Within HSE06 ΔSCF on r2SCAN+rVV10 geometries, a surface Zn atom (bonded to 3 O, and to S of the adsorbate; 3.3 Å below the adsorbate-free surface's top heavy atom) beside reacted H2S (split into SH (on Zn) and H (on O)) on amorphous InGaZnO4 with 6.9 OH per nm² (coverage 0.86 per nm²) (remark: its lab check passed, but had no case like this; one small patch, and a learned potential made the glass; the surface is metastable, as it has a lower form; other products may be lower) is found to have a Zn 2p3/2 core-level shift with respect to the substrate line of 0.05 eV. A surface Zn atom (bonded to 3 O, and to S of the adsorbate; 1.1 Å below the adsorbate-free surface's top heavy atom) beside reacted EtSH (split into C2H5S (on Zn) and H (on O)) on hydroxylated wurtzite ZnO(0001) (5.6 bridging OH/nm²) (coverage 0.92 per nm²) was studied in HSE06 ΔSCF on r2SCAN+rVV10 geometries (remark: its lab check passed, but had no case like this; the slab has an unscreened polarization field; the slab's own field lowers the top's lines by roughly 0.2 eV against the substrate's; other products may be lower), where its Zn 2p3/2 core-level shift with respect to the substrate line equals 0.46 eV.